DFT results

formula & space group & case & method & remark & result \\
\hline
TaRh & Pmma & - & HISS & without LO-TO splitting & highest zone-center phonon 203 cm-1 \\
Ni5Ge (nickel germanide) & No. 12 & - & GGA-PBEsol & - & longitudinal speed of sound in a polycrystal 5.865 km/s; transverse speed of sound in a polycrystal 2.845 km/s; elastic Debye temperature 431.3 K \\
MgHg2S3 & Cm & - & WC & - & volume 24.7 Å³/atom \\
YScIn2N4 (yttrium scandium indium nitride) & No. 25 & -3% [001] uniaxial strain & PET-OMat-S+D3(BJ) (machine-learned potential) & - & volume 12.6 Å³/atom \\
Cd2Zn2Se3Te & No. 6 & - & WC & - & electron effective mass 0.06 m_e \\
LiYSe2 (lithium yttrium selenide) & No. 141 & - & HSEsol+SOC & - & calculated band gap 2.10 eV \\
AuCuInGaTeSe3 & P1 & - & r²SCAN & - & elastic Debye temperature 192.7 K \\
AgBS2 & C2/c & - & HSE & doubtful: it relaxed to a cell whose proportions differ from the given one's by over 8% & calculated band gap 2.86 eV \\
InAlBP3 & No. 156 & - & MS0 & - & calculated smallest direct gap 0.795 eV \\
TiCrNiAl intermetallic & No. 216 & - & LAK & - & magnetic moment 1.25 μB/atom \\
Ba2MgB2S6 & C2/m & - & r²SCAN & - & mean distance from Ba to its 9 nearest neighbours 3.312 Å \\
Rb2SrMgBi2 intermetallic & No. 115 & - & MACE-MPA-0 (machine-learned potential) & without LO-TO splitting & highest zone-center phonon 157 cm-1 \\
In4AsP3 & Pm-3m & -2% uniaxial strain along [110] & OFR2 & - & density of states within about 0.2 eV of the Fermi level 0.561 states/eV per atom; energy relative to the unstrained cell 2.157 meV/atom; uniaxial stress, positive in tension -1.839 GPa \\
TaMo7 & P4/mmm & - & EAM (force field) & - & volume 15.8 Å³/atom \\
ZrTiSnS6 (zirconium titanium tin sulfide) & No. 156 & uniaxial [11-20] strain of +2%, laterally clamped & TPSSh & - & calculated band gap 1.07 eV \\
AgYZn4 intermetallic & No. 191 & - & optPBE-vdW & - & volume 18.2 Å³/atom \\
RbKBr2F2 & No. 63 & -1.5% (100) biaxial strain & r²SCAN & - & calculated band gap 2.53 eV \\
La3SbBiAs & No. 15 & under 1.5 GPa & r²SCAN & - & lattice constant a 7.890 Å; lattice constant b 13.62 Å; lattice constant c 7.839 Å; density 6.871 g/cm³; mean distance to the nearest neighbour 3.153 Å; shortest distance from Bi to its first shell of neighbours 3.226 Å \\
MgHgS2 & R-3m & +0.5% biaxial strain in the (0001) plane & r²SCAN & - & energy relative to the unstrained cell 0.286 meV/atom; mean in-plane stress, positive in tension 0.375 GPa \\
BaAgSeF & P4/nmm & - & GGA-PBEsol & - & elastic constant C33 64.65 GPa; elastic constant C44 31.33 GPa; Poisson's ratio (Hill average) 0.302; longitudinal speed of sound in a polycrystal 3.685 km/s; transverse speed of sound in a polycrystal 1.961 km/s; elastic Debye temperature 234.2 K \\
MgCd3O4 & P-43m & - & MACE-MPA-0 (machine-learned potential) & without LO-TO splitting & highest zone-center phonon 478 cm-1 \\
wurtsalt ZnZrN2 & P3m1 & - & GGA-PBEsol & without LO-TO splitting & highest zone-center phonon 680 cm-1 \\
YPt2Pd & P4/mmm & - & MS2 & - & formation energy -0.93 eV/atom \\
TaCo4Al5 intermetallic & No. 123 & - & SevenNet-0 (machine-learned potential) & - & volume 12.7 Å³/atom \\
Sc4GaAl3N8 (scandium gallium aluminum nitride) & No. 160 & - & PET-MAD-S 1.6 (machine-learned potential) & - & lowest optical phonon at the zone centre (negative if imaginary) 83.29 cm⁻¹; mean lattice thermal conductivity at 300 K 8.261 W/(m K); lattice thermal conductivity across the c axis at 300 K 8.925 W/(m K); lattice thermal conductivity along the c axis at 300 K 6.935 W/(m K); mean lattice thermal conductivity at 300 K with a single isotope of each element 8.272 W/(m K) \\
MnCoZn4 & P4/mmm & - & GGA-PBEsol & without LO-TO splitting & highest zone-center phonon 262 cm-1 \\
MgSbSe2Br & No. 12 & - & r²SCAN & - & formation energy -0.99 eV/atom \\
Zn2PSe4 & No. 121 & - & SevenNet-l3i5 (machine-learned potential) & - & shear modulus (Hill average) 11.81 GPa; Young's modulus (Hill average) 31.77 GPa; elastic constant C11 53.27 GPa; elastic constant C12 21.06 GPa; elastic constant C13 29.34 GPa; elastic constant C33 41.35 GPa \\
BeCdGe2As4 & No. 121 & with the lattice vectors of BeZnGe2As4 & r²SCAN & - & lowest optical phonon at the zone centre (negative if imaginary) 60.58 cm⁻¹ \\
CdMg3S3Se & No. 160 & - & GGA-PBEsol & - & lowest optical phonon at the zone centre (negative if imaginary) 37.35 cm⁻¹; mean electronic relative permittivity 4.766; long-wavelength refractive index (mean over directions) 2.183; birefringence (extraordinary less ordinary index) -0.019 \\
AuNiS2 (gold nickel sulfide) & No. 166 & - & r²SCAN & without LO-TO splitting & highest zone-center phonon 418 cm-1 \\
Ba2SrMn2O8 (barium strontium manganese oxide) & No. 166 & +1.5% equibiaxial strain in (0001), other strain components zero & MACE-MPA-0 (machine-learned potential) & without LO-TO splitting & highest zone-center phonon 831 cm-1 \\